DFT results

| formula | space group | case | theory | remark | result |
|---|---|---|---|---|---|
| Zr3Ru3GeSi2 | P-62m, hexagonal | - | SevenNet-0 (machine-learned potential) | - | C44 58.95 GPa; polycrystalline Poisson's ratio ν (Hill average) 0.385; isotropic aggregate VP 5.597 km s⁻¹; transverse sound velocity vt of the polycrystalline aggregate 2.422 km s⁻¹; Debye temperature (elastic) 320.0 K |
| KHBr2 | I4/mcm, tetragonal | - | MACE-MPA-0 (machine-learned potential) | - | C44 4.56 GPa; polycrystalline Poisson's ratio ν (Hill average) 0.261; isotropic aggregate VP 2.737 km s⁻¹; transverse sound velocity vt of the polycrystalline aggregate 1.558 km s⁻¹; Debye temperature (elastic) 167.8 K |
| ordered Zr0.5Ti0.5GeSe | P4mm, tetragonal | at the lattice parameters of ZrTiSi2Se2 | DFT (r2SCAN) | - | C44 84.10 GPa; polycrystalline Poisson's ratio ν (Hill average) 0.244; isotropic aggregate VP 5.444 km s⁻¹; transverse sound velocity vt of the polycrystalline aggregate 3.166 km s⁻¹; Debye temperature (elastic) 402.5 K |
| Nb-Mo-Ni compound Nb2MoNi | Fm-3m, cubic | at the lattice parameters of Nb2MoRu | DFT (r2SCAN) | doubtful: the cells may be in different spin or electronic states, so their differences needn't come from the stated change | C44 64.88 GPa |